{"formula": "HfS", "sg": "I4_1md, #109", "case": "-3% (001) biaxial strain, out-of-plane dimension fixed", "xc": "PBEsol", "remark": "without LO-TO splitting", "highest Γ-point phonon frequency [cm⁻¹]": 385}
{"formula": "CdPbF6", "sg": "R-3", "xc": "HSE06+BSE", "ground-state direct-exciton binding energy [eV]": 1.371, "index of refraction n at a wavelength of 589 nm accounting for electron-hole attraction": 1.716}
{"formula": "RbN3", "sg": "R-3m, #166", "case": "at the lattice parameters of KN3", "xc": "DD-PBE0", "theoretical band gap [eV]": 7.5}
{"formula": "ordered Sn0.25Si0.75O2", "sg": "Pmmm, #47", "xc": "PBEsol", "softest optical mode frequency at q = 0 (negative if unstable) [cm⁻¹]": 131.4, "direction-averaged optical dielectric constant": 3.797, "mean κ_lat (T = 300 K) [W/m-K]": 18.55, "direction-averaged lattice contribution to the thermal conductivity at 300 K with every element isotopically pure [W/m-K]": 19.02, "isotropically averaged refractive index n(λ → ∞)": 1.949}